DFT results

NV⁻ in diamond at (+1.5, +1.5, 0)% strain, 2.4% ¹³C was studied in PBE (216 sites) and PyCCE, where its a_iso(¹³C) at C1 equals 112 MHz, its average number of nuclear-spin memories per center equals 0.855 and its Ramsey dephasing time equals 0.581 µs.